DFT results

amorphous-phase InGaZnO₄, In atom (bonded to 5 O; to 6 O without the defect; 3.78 Å from the defect) at interstitial H (charge -1; as a hydroxyl; nearest metals Zn at 2.4 Å, Ga at 2.5 Å, Ga at 2.5 Å, In at 2.7 Å and Zn at 3.2 Å) | r2SCAN meta-GGA (remark: such values missed their lab check, which had only other elements; a learned potential made the glass; metals trap two of the electrons, and in HSE06 such forms are almost never as stable as charge +1; includes a lasting rearrangement of the glass; the sign means little, as η is near 1) | C_Q(¹¹⁵In) 153 MHz | EFG tensor asymmetry 0.95